[GGA-PBE] Si3C(11-20) slab in R3m, 13.2 Å thin film: work function = 4.53 eV